AsNiO₃ [P1, triclinic] / HSE / maximum absolute site-projected moment within Ni spheres: 1.72 μB
Ba₃MoO₉Ti₂ [C2/m, monoclinic] / HSE / maximum absolute site-projected moment within Mo spheres: 1.00 μB
Ni(CH₃O₂N₂)₂·2H₂O [C2/c, monoclinic] / HSE / maximum absolute site-projected moment within Ni spheres: 1.71 μB
CeIO₉V₂ [Pbcm, orthorhombic] / HSE / maximum absolute site-projected moment within Ce spheres: 0.94 μB
T′-CuLa₂O₄ / HSE / maximum absolute site-projected moment within Cu spheres: 0.65 μB [experimental value: CuLa2O4 (Cmce): ordered moment 0.48 μB (for Cu, antiferromagnetic Néel state)]
F₆SnVZn [P3̄1c, trigonal] / HSE / maximum absolute site-projected moment within V spheres: 2.29 μB
Ag2PbGaF8 [P2/m] / HSE / maximum absolute site-projected moment within Ag spheres: 0.33 μB / maximum absolute site-projected moment within F spheres: 0.12 μB
CaMn₂O₄ [Pnma, orthorhombic] / HSE / maximum absolute site-projected moment within Mn spheres: 3.35 μB [experimental value: CaMn2O4 (orthorhombic, Pbcm): ordered moment 3.6 μB (for Mn, 4.2 K)]